Computed values

According to DFT (PBEsol), the band of the bend of OH bonded to Hf (mixed with the torsion of OH bonded to Si; Hf-O stretch of OH bonded to Hf; one mode per cell) at the reacting site after the step Hf-O-H* + ZrCl4 → Hf-O-ZrCl3* + HCl (earlier: HfCl4 binds at O-H and loses Cl as HCl, then H2O replaces the grafted group's Cl with OH, releasing HCl (three times)) on α-cristobalite SiO2(101) with 4.9 single silanols per nm² (1.6 nm² cell) (remark: such values missed their lab check in r2SCAN+rVV10; the product may have lower forms) has a ν̃_harm of 490 cm-1.